- ZrFe6Sn6 in P6/mmm, #191: DFT (r2SCAN) d ln M/d ln V 0.70, bulk modulus B 114 GPa
- NaPaAs2 in R-3m, #166: r2SCAN+rVV10 formation energy -0.95 eV atom⁻¹